{"compound": "the gas-phase reaction SiF2Cl2 → SiF2Cl + Cl", "method": "ωB97M-V//PBE0-D3(BJ)", "DH_298 (bond dissociation enthalpy) [kJ/mol]": 486.7, "G(products) − G(reactants) at 298 K and 1 bar [kJ/mol]": 443, "G(products) − G(reactants) at 500 K and 1 bar [kJ/mol]": 413, "G(products) − G(reactants) at 700 K and 1 bar [kJ/mol]": 383}
{"compound": "non-crystalline InGaZnO4", "system": "O atom (bonded to 2 Ga and 1 Zn; 3.97 Å from the defect) at an O vacancy holding one H (charge -1; as H on metal; the missing O was bonded to 1 In and 3 Ga; nearest metals Ga at 2.0 Å, Ga at 2.2 Å, Ga at 2.5 Å, In at 2.5 Å and In at 2.9 Å)", "method": "HSE06 on r2SCAN geometries", "remark": "such values missed their lab check; a learned potential made the glass; metals trap two of the electrons, and in HSE06 such forms are almost never as stable as charge +1", "¹⁷O C_Q [MHz]": 4.89}
{"compound": "4H-polytype SiC(000-1) covered by H", "system": "reaction AlCH3(g) + H* → AlH(CH3)* (insertion in a surface bond) at a surface C atom, 0.98 nm² surface cell", "method": "transition-state theory on rev-vdW-DF2//r2SCAN+rVV10", "remark": "not checked against measurements", "decadic logarithm of the rate per available site in 1/s, from the gas phase over the barrier, at 1 Torr and 1100 °C": -2.1, "decadic logarithm of the rate per available site in 1/s, from the gas phase over the barrier, at 1 Torr and 1350 °C": -1.1, "decadic logarithm of the rate per available site in 1/s, from the gas phase over the barrier, at 1 Torr and 1600 °C": -0.4}
{"compound": "clean GaN(10-10) surface under +3.0% in-plane strain", "system": "neutral C atom on N's site, 1.40 nm² surface cell", "method": "RPBE//r2SCAN+rVV10", "remark": "r2SCAN+rVV10 missed its lab check", "segregation energy from the 6th layer to the outermost layer, negative when segregation is favoured [eV]": -0.61, "6th-to-2nd-layer segregation energy, negative when segregation is favoured [eV]": -0.51, "6th-to-3rd-layer segregation energy, negative when segregation is favoured [eV]": -0.39, "E_seg(6→4), negative = favourable [eV]": -0.17}
{"compound": "gaseous Ru(O)H", "system": "name: hydridooxoruthenium", "method": "ωB97M-V//ωB97X-D3(BJ)", "Ru 4d contribution to the hole orbital after ionisation without geometry relaxation [%]": 46, "O 2p contribution to the hole orbital after ionisation without geometry relaxation [%]": 24, "Ru 5s contribution to the hole orbital after ionisation without geometry relaxation [%]": 24, "portion of the vertically ionised orbital falling outside the shells occupied in the free atoms [%]": 4, "RMS radius of the vertically ionized orbital [angstrom]": 1.4}
{"compound": "clean α-Al2O3(0001) surface", "system": "surface Al atom (bonded to 6 O; 0.7 Å below the adsorbate-free surface's top heavy atom) beside reacted GeCl4 (split into Cl3Ge (on Al and O) and Cl (on Al)), adsorbed at an areal density of 0.73/nm²", "method": "HSE06 ΔSCF on r2SCAN+rVV10 geometries", "remark": "its lab check passed, but had no case like this; other products may be lower", "ΔEB(Al 2p3/2) relative to the substrate line [eV]": 0.08}
{"compound": "HfOsGe", "space_group": "P-62m", "system": "r2SCAN structure", "method": "PBEsol + Boltzmann transport with a constant mean free path", "remark": "not checked against measurements", "orbital contribution to the transverse MR ratio (3-axis avg., B·λ = 100 T·nm) [%]": 1.2, "orbital contribution to the transverse MR ratio (3-axis avg., B·λ = 1000 T·nm) [%]": 49, "longitudinal orbital MR ratio [ρ(B) − ρ(0)]/ρ(0) at Bℓ = 100 T nm, three-axis mean [%]": 0.53, "longitudinal orbital MR ratio [ρ(B) − ρ(0)]/ρ(0) at Bℓ = 1000 T nm, three-axis mean [%]": 12}
{"compound": "[SiO(OH)3]⁻ + C2H2O4 = [Si(C2O4)(OH)3]⁻ + H2O (aqueous)", "system": "ligand, in any protonation state: oxalate", "method": "ωB97M-V/C-PCM//B3LYP-D4 with no outer waters", "remark": "not checked against measurements, and ωB97M-V/SMD's mean absolute error on binding constants is 8.1 log units", "decadic logarithm of Keq at 25 °C": 15.6}